DFT results

[r2SCAN] tetragonal Hf4NbC5 (#139): density of states within about 0.2 eV of the Fermi energy = 0.187 states/eV per atom
[r2SCAN] cubic Mg4SnSiO8 (#216) (remark: doubtful: two programs disagree under PBEsol): hole conductivity effective mass (directional harmonic mean) = 3.503 m_e
[r2SCAN] monoclinic NiAl (nickel monoaluminide) (#12), (100) slab, d_slab = 16.0 Å: mean nearest-neighbour distance = 2.428 Å, height difference between the highest and lowest nuclei in the film = 14.40 Å, shortest interatomic distance = 2.384 Å
[LDA] ZrSnS3Se (P3m1), Sb substituting for Sn, 1 in 4 (remark: doubtful: it includes the strain energy of another functional's geometry): substitutional energy = 0.91 eV
[HSE06@PBE] ZnSiN2 (R3m), (11-20) surface, 9.3 Å film: E_vac − E_CBM = 3.94 eV
[LAK] cubic PtSnS(001) surface (#198), d_slab = 12.2 Å (remark: doubtful: it includes the strain energy of another functional's geometry): E_surf = 0.92 J m-2
[PET-OMAD-S (machine-learned potential)] monoclinic AgCu2Sn2 (#12) (remark: without LO-TO splitting): highest-frequency Γ mode without LO–TO splitting = 191 cm⁻¹
[PBEsol] rhombohedral In2CS (#160) (remark: doubtful): arithmetic mean of the Voigt and Reuss shear moduli = 30.38 GPa, aggregate Young's modulus Y (VRH) = 80.35 GPa, elastic stiffness coefficient c11 = 139.1 GPa, elastic stiffness coefficient c12 = 62.76 GPa, elastic stiffness coefficient c13 = 36.12 GPa, elastic stiffness coefficient c33 = 133.8 GPa
[PBEsol] Ta2TiC3 (I4/mmm), Nb substituting for Ti, 1 in 5: unit cell dimension a = 3.118 Å, unit cell dimension c = 13.23 Å, mean distance between the dopant and its 6 nearest neighbours = 2.225 Å, volumetric strain based on volume per atom = 0.605 %
[PBE] hcp strontium(10-10) surface (#194), d_slab = 3.6 Å: E_vac − EF = 2.60 eV; vs observed: Sr (Fm-3m): work function = 2.7 eV (approximate value, photoelectric)
[PBEsol] rutile hafnium(IV) oxide(001) surface, d_slab = 11.2 Å: mean nearest-neighbour distance = 2.008 Å, height difference between the highest and lowest nuclei in the film = 9.644 Å, shortest interatomic distance = 1.935 Å
[rSCAN] rhombohedral SnSiGe2 (#160): density of states within about 0.4 eV of the Fermi energy = 0.043 states/eV per atom
[revPBE] 3R-moly disulfide (#160), nanosheet, 2 layers thick (remark: doubtful): E_vac − E_CBM = 4.20 eV; vs observed: MoS2 (P63/mmc): electron affinity = 4 eV
[PBE] CuAu-ordered AlGaAs2 (P-4m2): unit cell dimension a = 4.071 Å, unit cell dimension c = 5.741 Å
[WC] zinc blende SiGe(110) surface, 4.0 Å slab, dangling bonds saturated with H: E_vac − E_VBM = 5.01 eV
[PBE] tetragonal CrNbO4 (chromium orthoniobate) (#109), (110) slab, d_slab = 7.0 Å: E_vac − E_VBM = 6.07 eV